Computed values

Crystal	Theory	Remark	Result
amorphous Al53Ba47 oxide	r²SCAN+rVV10	a learned potential made the glass	mass per unit volume 4.350 g/cm3; E 63.4 GPa; avg. CN of cations 5.28; mean bond distance 2.359 Å; energy of formation from the elements -3.20 eV atom⁻¹
amorphous Si71Ge29 oxide	r2SCAN	a learned potential made the glass	static dielectric constant 4.11